Computed values

* NaNi₂SbTe₂ (P6₃/mmc): r²SCAN magnetization M 0.00 μB/atom
* Pt₅Si₃ (Pbam), (120) face: r²SCAN (remark: perhaps lowered by a distortion) surface energy σ 1.25 J m⁻²